{"compound": "La₅In₃O", "space_group": "I4/mcm, No. 140", "method": "DFT (r2SCAN)", "E_form [eV atom⁻¹]": -1.17}
{"compound": "In4S3Cl3", "space_group": "P-31m", "method": "r²SCAN+rVV10", "elastic shear modulus [GPa]": 12, "elastic modulus (E) [GPa]": 30}
{"compound": "Tc₃As", "space_group": "C2/m, No. 12", "method": "DFT (PBEsol)", "crystal density [g/cm^3]": 11.03, "formation energy with respect to competing phases [meV per atom]": 42, "DOS(E_F) [per eV per atom]": 0.64}
{"compound": "MgAl2O4", "space_group": "R3m", "system": "Br on O's site", "method": "the study of a defect in HSE06 (with r²SCAN's lattice and size correction)", "HSE06 depth of the Br donor level below the CBM [eV]": 0.96, "HSE06 trap depth of the deepest defect level, relative to the nearest band edge [eV]": 0.96}
{"compound": "Al₅As₃Se₃", "space_group": "Cm, No. 8", "method": "hybrid DFT (HSE06)", "theoretical energy gap [eV]": 2.00}
{"compound": "Ba₆Ti₄O₁₃(O₂)", "space_group": "Pm, No. 6", "method": "hybrid DFT (HSE06)", "theoretical direct band gap [eV]": 2.80}
{"compound": "Ho₂Pt", "space_group": "I4/mcm, No. 140", "method": "DFT (r2SCAN)", "remark": "4f moments left out", "net spin moment [Bohr magnetons per atom]": 0.00}
{"compound": "Sr₄Ir₆O₁₉", "space_group": "I23, No. 197", "method": "DFT (r2SCAN)", "crystal density [g/cm^3]": 7.53, "formation energy with respect to competing phases [meV per atom]": -16, "crystal binding energy relative to isolated atoms [eV atom⁻¹]": 5.14, "DOS(E_F) [per eV per atom]": 0.20}
{"compound": "scheelite-type PbWO4", "space_group": "I41/a", "method": "DFT (r2SCAN)", "bulk modulus B [GPa]": 76, "measured": "bulk modulus = 64 GPa (scheelite type, high-pressure unit-cell compression)"}
{"compound": "Sr₂Y₂(CN₂)₅", "space_group": "C2/m, No. 12", "method": "DFT (r2SCAN)", "theoretical energy gap [eV]": 2.53}
{"compound": "WMoO₆ (112̄1) surface", "space_group": "P3m1, No. 156", "method": "DFT (r2SCAN)", "remark": "may be polar", "surface energy [J/m^2]": 0.65}
{"compound": "Cd₂TeS (112̄0) surface", "space_group": "P3m1, No. 156", "method": "r²SCAN+rVV10", "VBM depth below vacuum [eV]": 5.53}
{"compound": "Ta3MoC4", "space_group": "Pm-3m", "method": "DFT (r2SCAN)", "net spin moment [Bohr magnetons per atom]": 0.00}
{"compound": "CoCuAl₂", "space_group": "Fm3̄m, No. 225", "method": "DFT (r2SCAN)", "largest site-resolved magnetic moment [μB]": 0.93, "J_s [T]": 0.00, "absolute spin polarisation at the Fermi level [%]": 0.00, "energy gain of the FM state over the most stable alternative spin configuration [meV per magnetic atom]": -42}
{"compound": "Cu₃SbS₃", "space_group": "P2₁3, No. 198", "method": "r²SCAN+rVV10", "net spin moment [Bohr magnetons per atom]": 0.00}
{"compound": "Fe₃Si (100) surface", "space_group": "Pm3̄n, No. 223", "method": "RPBE", "oxygen adsorption energy calculated with the RPBE functional [eV]": -0.54, "carbon adsorption energy calculated with the RPBE functional [eV]": 2.05, "RPBE adsorption energy of C relative to that of O [eV]": 2.59}